Computed values

r²SCAN gives Ge$_5$SSe$_3$Te (R3m, #160) a theoretical minimum vertical band gap of 0.735 eV.
HISS+SOC gives the (11$\bar{2}$0) facet of Ca$_2$AsI (R$\bar{3}$m, #166) (10.8-Å-thick slab) a theoretical minimum vertical band gap of 1.940 eV.
r²SCAN gives AlIn$_2$As$_2$Sb (Cm, #8) a theoretical minimum vertical band gap of 0.485 eV.
HSE gives LaYCu2O4 (P-3m1) a theoretical minimum vertical band gap of 3.984 eV.
HISS+SOC predicts that the (101) facet of W$_2$Ca$_3$N$_6$ (I4/mmm, #139) (11.4-Å-thick slab) has a theoretical minimum vertical band gap of 1.570 eV.
HISS gives Cd$_3$Se$_2$Te (Imm2, #44) a theoretical minimum vertical band gap of 1.641 eV.
HSE predicts that the (11$\bar{2}$0) facet of Zn$_4$CdS$_2$Te$_3$ (R3m, #160) (8.3-Å-thick slab) has a theoretical minimum vertical band gap of 2.575 eV.
HSE gives the (11$\bar{2}$0) facet of zinc telluride (P6$_4$22, #181) (9.2-Å-thick slab) a theoretical minimum vertical band gap of 1.341 eV. In the lab, bulk ZnTe (cubic, F-43m) shows a band gap of 2.28 eV (300 K, direct).
HSEsol gives CeCs$_2$I$_6$ (Fm$\bar{3}$m, #225) a theoretical minimum vertical band gap of 1.909 eV.
HISS gives the (11$\bar{2}$0) facet of Ga$_2$BP$_3$ (P3m1, #156) (5.4-Å-thick slab) a theoretical minimum vertical band gap of 0.961 eV.
r2SCAN+rVV10 predicts that the (100) facet of CrLiKO$_4$ (I$\bar{4}$, #82) (5.5-Å-thick slab) has a theoretical minimum vertical band gap of 3.459 eV.
HSE06@PBE predicts that the (001) facet of HfBa$_2$O$_4$ (I4/mmm, #139) (6.7-Å-thick slab) (remark: doubtful: the cell, or its vacuum, may be too small for this result) has a theoretical minimum vertical band gap of 3.990 eV.
r2SCAN+D3(BJ) predicts that the (11-20) surface of In4PSb3 (R3m) (6.7 Å film) has a theoretical minimum vertical band gap of 0.851 eV.
HISS predicts that the (110) facet of ordered MgSe$_{0.5}$Te$_{0.5}$ (I$\bar{4}$2d, #122) (17.5-Å-thick slab) has a theoretical minimum vertical band gap of 3.735 eV.
HSE06+D3(BJ) gives a sheet of In2S3 (Pbam) (2 layers) a theoretical minimum vertical band gap of 2.509 eV and a m$_h$* (harmonic average over directions) of 0.547 mₑ. When bulk In2S3 (β, I41/amd) is measured, the smallest direct gap is 2.03 eV (300 K, optical).
GGA-PBEsol predicts that the (11-20) surface of Al5PSb4 (R3m) (6.4 Å film) (remark: doubtful: the gap is so narrow that the bands may be crossed or inverted) has a theoretical minimum vertical band gap of 0.048 eV.
HSE gives the (010) facet of Cd$_5$SSe$_2$Te$_2$ (Cm, #8) (4.4-Å-thick slab) a theoretical minimum vertical band gap of 2.788 eV.
GGA-PBEsol gives the (100) facet of AlInCu$_2$Se$_4$ (I$\bar{4}$2m, #121) (14.2-Å-thick slab) a theoretical minimum vertical band gap of 0.556 eV.
r2SCAN+rVV10 predicts that a sheet of lithium fluorosulfonate (C2/m, #12) (layer count 1) has a theoretical minimum vertical band gap of 7.064 eV.
r²SCAN predicts that the (010) facet of Nb$_2$Te$_3$ (C2/m, #12) (3.6-Å-thick slab) has a theoretical minimum vertical band gap of 0.339 eV.
GW (G0W0 from PBEsol) predicts that the (010) surface of Ca2CdAsBi (Cmc21) (8.1 Å film) has a theoretical minimum vertical band gap of 1.243 eV.
HISS gives the (001) facet of lead(IV) oxide (C2/m, #12) (8.4-Å-thick slab) a theoretical minimum vertical band gap of 1.641 eV.
HSE predicts that the (11-20) surface of Al5P3AsSb (R3m) (6.0 Å film) has a theoretical minimum vertical band gap of 0.622 eV.
GGA-PBEsol gives NaICl$_2$ (P6$_3$/mmc, #194) a theoretical minimum vertical band gap of 1.312 eV.